Simulation summary

At the HSE06 level, K3TeO3F3 [R3] shows a calculated least direct gap of 4.82 eV.

At the r2SCAN+U level, Ni2FeSbO6 [R3] shows a largest atomic moment of 3.92 μB, a magnetisation of 0.11 T and a lead of parallel spins over the best other order of -61 meV per magnetic atom.

According to PBE, Cs2Mn4F13 [P1] has a formation energy of -2.54 eV per atom.

According to r2SCAN+U, Y2FeSbO7 [No. 74] has a magnetic moment of 0.00 μB per atom.

According to r2SCAN+U, KFe2OF5 [No. 71] has a formation energy of -2.55 eV per atom.

At the r2SCAN level, Ni8VS8 [Fm-3m] shows a formation energy of -0.58 eV per atom.

According to PBE, barium hexafluorostannate [No. 148] has a density of 4.87 g/cm³, an energy above competing phases of -136 meV/atom and a cohesive energy of 4.57 eV/atom.

According to PBE, YAu4In [No. 216] has a shear modulus of 30.1 GPa and a Young's modulus of 82 GPa.

According to r2SCAN+U, ZnFeSiO4 [Imma] has a calculated least direct gap of 2.61 eV.

According to r2SCAN+rVV10, Li6LaGe2 [No. 166] (NSP calculation) has a formation energy of -0.38 eV per atom.

At the r2SCAN level, BiCd2VO6 [No. 36] shows a density of 6.87 g/cm³, an energy above competing phases of -5 meV/atom and a cohesive energy of 4.42 eV/atom.

At the r2SCAN+U level, RbAgFe2O4 [No. 182] shows a magnetic moment of 0.00 μB per atom.

According to r2SCAN+rVV10, BaNbO(IO3)5 [Cc] has a formation energy of -1.06 eV per atom.

According to vdW-DF3-opt2, indium oxychloride [No. 59] has a volume of 19.6 Å³ per atom.

At the r2SCAN+rVV10 level, Cs2NaCrP2 [No. 72] (remark: the magnetic order is undecided) shows a largest atomic moment of 2.93 μB, a magnetisation of 0.21 T, a size of the spin polarisation at Fermi level of 100 % and a lead of parallel spins over the best other order of 1.3 meV per magnetic atom.

According to HSE06, Na2Hg2O3 [No. 44] has a calculated band gap of 3.15 eV.